Compound; Space group; System; Functional; Remark; Smallest-magnitude principal value of the ¹⁷O hyperfine tensor [MHz]; Intermediate-magnitude principal value of the ¹⁷O hyperfine tensor [MHz]; Principal component of A(¹⁷O) with the largest absolute value [MHz]; Core-polarisation term of the isotropic ¹⁷O HFCC [MHz]
alpha-quartz SiO2; P3221; Ga on Si's site, charge +1, spin 1, about C1 symmetry, nucleus: O with 1 Si at 1.69 Å and 1 Ga at 1.93 Å, with the most spin, mean of 2 alike; hybrid DFT (HSE06); HSE06, which gave the structure, may spread the hole too far; 35.8; 37.0; -145; 51.1